Calculated properties

| formula | space group | case | theory | result |
|---|---|---|---|---|
| Nb-Ga-Al compound Nb$_3$GaAl$_8$ | Immm, orthorhombic | - | GGA-PBEsol | E$_f$ -0.42 eV per atom |
| Ta-W-Mo-Al compound TaWMoAl | Pmmm, orthorhombic | (111) slab | r²SCAN | surface energy σ 3.01 J/m^2 |
| lithium lanthanum nitride (Li$_3$LaN$_2$) | I$\bar{4}$2d, tetragonal | (110) slab | r²SCAN | surface energy σ 0.29 J/m^2 |
| Ca$_2$Si$_3$O$_8$ | P2$_1$/c, monoclinic | - | HSE | E$_f$ -3.04 eV per atom |
| InGaN2 | I-42d | - | r²SCAN | magnetic moment 0.00 μB per atom |
| Ba2AlNbO6 | P63mc | - | r²SCAN | crystallographic density D$_x$ 6.26 g/cm³; energy relative to competing phases 19 meV/atom; cohesive energy 6.33 eV per atom |
| niobium tungsten rhenium nitride (Nb$_2$W$_3$Re$_3$N$_{12}$) | P$\bar{6}$2m, hexagonal | - | GGA-PBEsol | incompressibility 255 GPa |
| gallium iridium oxide (GaIr$_2$O$_6$) | P4$_2$/mnm, tetragonal | (110) slab | r²SCAN | E$_{vac}$ − E$_F$ 6.27 eV |